Simulation summary

When the dissociation step *SiH3CH3 → *CH3 + *SiH3 on the (110) facet of Mo is calculated with optB88-vdW//rev-vdW-DF2 (remark: the same calculation in rev-vdW-DF2 missed its lab check; it probably has a faster way to split), the barrier height from the adsorbed reactant to the transition state is 0.53 eV and the transition-state level on the energy profile, with the gas-phase reactant as zero is -1.35 eV.
We ran rev-vdW-DF2 on the reaction Ru(C2H5)Cp(CO)2* → RuCp(CO)2* + C2H5* on Ru(0001) precovered with 5.0 O per nm² (lateral cell area: 1.59 nm²) (remark: this method missed its lab check on clean surfaces' barriers) and found that its barrier height from the adsorbed reactant to the transition state is 0.70 eV, its transition-state level on the energy profile, with the gas-phase reactant as zero is -1.49 eV and its change in transition-state energy from the clean surface, with both energies relative to the gas is 0.89 eV.